r2SCAN meta-GGA run on Ca2Mn2O2SSe (space group P1), Cu substituting for Mn (9-fold site), 1 in 8 finished: calculated largest spacing between adjacent energy levels near the Fermi level = 1.840 eV, calculated HOMO-LUMO energy gap ΔE_HL = 0.352 eV
r2SCAN meta-GGA run on tetragonal PtGaAl₄ (space group I4₁/amd, no. 141), (110)-oriented surface, 4.2-Å-thick slab finished: work function = 4.6 eV
HSE06+D3 run on trigonal Na₂H₆PtO₆ (space group P-3, no. 147), nanosheet, 2L finished: energy of cleavage = 0.6 J/m²
PET-MAD-S 1.6 (machine-learned potential) run on WZ gallium monoarsenide finished: isotropic shear modulus μ (Hill approximation) = 40.24 GPa, polycrystalline Young's modulus (Hill) = 99.66 GPa, c11 = 122.2 GPa, c12 = 40.99 GPa, c13 = 25.63 GPa, c33 = 142.4 GPa; vs measured: GaAs (F-43m): shear modulus = 48.7 GPa, Young's modulus = 116 GPa